r²SCAN gives Ta3CrAl2C2 [P3m1] a mean Cr spin moment together with the spin it induces in its surroundings of 2.31 Bohr magnetons. r2SCAN+U gives CaCoTeO5 [C2/c] a mean Co spin moment together with the spin it induces in its surroundings of 3 Bohr magnetons. r2SCAN+U gives WVMg2O6 [P21/c, No. 14] a mean V spin moment together with the spin it induces in its surroundings of 2 Bohr magnetons and a mean W spin moment together with the spin it induces in its surroundings of 1 Bohr magnetons. r²SCAN predicts that OsRb3O5 [Cmcm, No. 63] has a mean Os spin moment together with the spin it induces in its surroundings of 1 Bohr magnetons. r²SCAN gives Y2Fe2O7 [Fd-3m] a mean Fe spin moment together with the spin it induces in its surroundings of 3.99 Bohr magnetons. r²SCAN gives MnTaP [Pnma, No. 62] a mean Mn spin moment together with the spin it induces in its surroundings of 2.17 Bohr magnetons. r2SCAN+U gives K2Co(SO4)2·6H2O [P21/c, No. 14] a mean Co spin moment together with the spin it induces in its surroundings of 3 Bohr magnetons. r2SCAN+U+rVV10 predicts that CrMg3Br8 [C2/m, No. 12] has a mean Cr spin moment together with the spin it induces in its surroundings of 4 Bohr magnetons. r²SCAN predicts that RuLi4SbO6 [C2, No. 5] has a mean Ru spin moment together with the spin it induces in its surroundings of 1 Bohr magnetons. r²SCAN predicts that Fe2BaCsCl8 [C2/m, No. 12] has a mean Fe spin moment together with the spin it induces in its surroundings of 4.49 Bohr magnetons. r²SCAN gives PtPdTi2 [Cmmm, No. 65] a mean Ti spin moment together with the spin it induces in its surroundings of 0.77 Bohr magnetons. r²SCAN gives YZrIrO6 [P-31c] a mean Ir spin moment together with the spin it induces in its surroundings of 1.93 Bohr magnetons. r2SCAN+U predicts that CrBiO3 [R3c, No. 161] has a mean Cr spin moment together with the spin it induces in its surroundings of 3 Bohr magnetons. r²SCAN gives PdMnYSi2 [I-4m2, No. 119] a mean Mn spin moment together with the spin it induces in its surroundings of 3.9 Bohr magnetons. r2SCAN+U+rVV10 predicts that MnTl3K3Br8 [R-3m, No. 166] has a mean Mn spin moment together with the spin it induces in its surroundings of 5 Bohr magnetons. r2SCAN+U gives CrZnNaCl6 [P-31c, No. 163] a mean Cr spin moment together with the spin it induces in its surroundings of 3 Bohr magnetons. r2SCAN+U+rVV10 predicts that CrNaFr2Cl6 [Fm-3m, No. 225] has a mean Cr spin moment together with the spin it induces in its surroundings of 3 Bohr magnetons. r²SCAN predicts that CuZnRhO4 [Imma] has a mean Cu spin moment together with the spin it induces in its surroundings of 0.77 Bohr magnetons and a mean Rh spin moment together with the spin it induces in its surroundings of 0.77 Bohr magnetons. r²SCAN gives NiSe5 [Cmmm, No. 65] a mean Ni spin moment together with the spin it induces in its surroundings of 0.59 Bohr magnetons. r2SCAN+U gives eldfellite (NaFeS2O8) a mean Fe spin moment together with the spin it induces in its surroundings of 5 Bohr magnetons. r²SCAN gives RhCoRbS3 [P21/m, No. 11] (remark: With all its spins parallel, the crystal lies 53 meV per spin above this order in r2SCAN, which is far more than in the model. So its spins don't follow the model, and none of these values can be relied on) a mean Co spin moment together with the spin it induces in its surroundings of 2.7 Bohr magnetons. r²SCAN predicts that CuPtO2 [Pmmm] has a mean Cu spin moment together with the spin it induces in its surroundings of 0.61 Bohr magnetons. r2SCAN+U+rVV10 gives MnK2Cl5 [I4mm, No. 107] a mean Mn spin moment together with the spin it induces in its surroundings of 4 Bohr magnetons. r²SCAN gives RuLa2CaO6 [P21/c, No. 14] a mean Ru spin moment together with the spin it induces in its surroundings of 2 Bohr magnetons.